{"formula": "tetragonal K₂ZnSiS₄", "sg": "I-4, no. 82", "xc": "mBEEF", "remark": "doubtful", "hole mass (harmonic mean over directions) [m_e]": 4.639}
{"formula": "cubic lanthanum nickel antimonide LaNiSb", "sg": "F-43m, no. 216", "xc": "r²SCAN", "hole mass (harmonic mean over directions) [m_e]": 0.245, "shear modulus (Hill average) [GPa]": 37.07, "Young's modulus (Hill average) [GPa]": 96.94, "elastic constant C11 [GPa]": 188.2, "elastic constant C12 [GPa]": 31.72}
{"formula": "Sn3Si2", "sg": "R3m", "xc": "HISS", "hole mass (harmonic mean over directions) [m_e]": 0.143}
{"formula": "Cs2InGaSe4", "sg": "C2", "xc": "r²SCAN", "hole mass (harmonic mean over directions) [m_e]": 1.475, "highest zone-centre vibration of the computed cell [cm⁻¹]": 263.6, "energy of mixing from CsInSe2 and CsGaSe2 in the C2/c structure [meV/atom]": 4.782}
{"formula": "InBiS3", "sg": "Pnma", "xc": "PBEsol", "hole mass (harmonic mean over directions) [m_e]": 0.753, "shear modulus (Hill average) [GPa]": 16.88, "Young's modulus (Hill average) [GPa]": 44.50, "highest zone-centre vibration of the computed cell [cm⁻¹]": 313.1, "Poisson's ratio (Hill average)": 0.319, "longitudinal speed of sound in a polycrystal [km/s]": 3.274}
{"formula": "trigonal barium tantalum sulfide BaTa₂S₆", "sg": "P-31m, no. 162", "xc": "v2-sregTM", "remark": "doubtful", "hole mass (harmonic mean over directions) [m_e]": 0.682}
{"formula": "tetragonal Cs₂SeI₄", "sg": "I4/mmm, no. 139", "xc": "HSE06", "remark": "doubtful", "hole mass (harmonic mean over directions) [m_e]": 6.513}
{"formula": "monoclinic ordered LiSn₀.₅Ge₀.₅Se₂", "sg": "Cm, no. 8", "xc": "r²SCAN", "remark": "doubtful", "hole mass (harmonic mean over directions) [m_e]": 0.495}
{"formula": "monoclinic SnPtS₂Se₂", "sg": "C2/m, no. 12", "xc": "optB88-vdW", "hole mass (harmonic mean over directions) [m_e]": 0.403}
{"formula": "trigonal barium titanium tin oxide Ba₃TiSn₂O₉", "sg": "P-3m1, no. 164", "xc": "AM05", "remark": "doubtful", "hole mass (harmonic mean over directions) [m_e]": 1.062}
{"formula": "CdGaAlSTeSe2", "sg": "P1", "xc": "PBEsol", "hole mass (harmonic mean over directions) [m_e]": 0.649, "shear modulus (Hill average) [GPa]": 19.03, "Young's modulus (Hill average) [GPa]": 48.33, "highest zone-centre vibration of the computed cell [cm⁻¹]": 406.5, "energy of mixing from CdGaAlSSe3 and CdGaAlSTe3 in the P1 structure [meV/atom]": 7.056, "Poisson's ratio (Hill average)": 0.270}
{"formula": "orthorhombic SiTeS", "sg": "I2₁2₁2₁, no. 24", "xc": "LMBJ", "hole mass (harmonic mean over directions) [m_e]": 0.871}